First-principles data

## monoclinic HfO₂ (space group P2₁/c, no. 14), tantalum interstitial (Taᵢ), M_tot = 0 μ_B at q = +3, M_tot = 1 μ_B at q = +2
HISS results
remark: the spin is unsure; a lower electronic state was found; such barriers missed their lab check, and real ones can be far lower
classical capture barrier from the configuration-coordinate curves (electron capture at charge +3): 0.75 eV
Marcus capture barrier (electron capture at charge +3): 0.60 eV